crystal, system, theory, remark, Se 3d BE shift vs. pristine crystal [eV]
2H-WSe2, "O_Se defect, 2H polytype, at the measured lattice, charge 0, atom: Se with 3 W at 2.52 to 2.53 Å, 4.2 Å from the defect", PBEsol ΔSCF on r²SCAN geometries, "such values missed their lab check, which had only other elements", 0.06